DFT results

We ran DFT-PBE on cubic Laves phase LuAl$_2$ (biaxially strained by -0.75% in the (001) plane) and found that its density of states within about 0.2 eV of the Fermi level is 0.589 states/eV per atom, its energy relative to the unstrained cell is 1.384 meV/atom and its mean in-plane stress, positive in tension is -1.549 GPa.
When AsSb3STe5 [R3m] is calculated with MACE-MPA-0+D3(BJ) (machine-learned potential), the shear modulus (Hill average) is 18.34 GPa, the Young's modulus (Hill average) is 47.94 GPa, the elastic constant C11 is 74.29 GPa, the elastic constant C12 is 27.51 GPa, the elastic constant C13 is 33.05 GPa and the elastic constant C33 is 45.83 GPa.